First-principles data

crystal	symmetry	system	method	remark	photon energy of vertical emission on electron capture at charge +6, if radiative [eV]
monoclinic hafnium oxide	P2$_{1}$/c	P incorporated on the O sublattice (PO), O site with Hf coordination number 3 and average bond distance 2.08 Å, supercell moment 1 μB for charge +6, 0 μB for charge +5, metastable atomic arrangement for charge +5	DD-r2SCAN	it has rearranged away from the named sites; one charge is never the lowest (negative U); an unsure charge correction; such values missed their lab check	2.40